Simulation summary

With a mean-field microkinetic model on optB88-vdW//rev-vdW-DF2 (worse than guessing on published processes), we obtain for thermal ALD of NiSi on Ni/Si-terminated NiSi(010) (axes b < a < c) from Ni(tmeda)Cl2, then SiH4, then H2 (doses: 10 Pa for 2 s then 100 Pa for 10 s then 100 Pa for 10 s, with 5 s purges, tmeda: tetramethylethylenediamine) (remark: this model missed its lab check; growth from the precursor alone may be false; the model has no sink for the precursor's carbon, so any that stays limits growth; no sign that the precursor is stable; some by-products' volatility is assumed; saturation is unsure, as dense layers rebuild the surface; a dose's limit may be the assumed depth at some temperatures; near this end, the deposit may be partly another silicide or the metal) a highest temperature of the ALD window, scanned from 50 to 400 °C of 75 °C.

Calculations on thermal TiSi2 ALD on Si-terminated C49-TiSi2(021) (a < c < b) using TiF4/Si3H8 cycles (doses: 10 Pa for 2 s then 100 Pa for 10 s, with 5 s purges) with a mean-field microkinetic model on r2SCAN+rVV10//rev-vdW-DF2 (worse than guessing on published processes) (remark: this model missed its lab check; some by-products' volatility is assumed; a dose's limit may be the assumed depth at some temperatures; near this end, the outcome rests on a by-product's vapour pressure, which is very unsure) yield a highest temperature of the ALD window, scanned from 50 to 400 °C of 400 °C.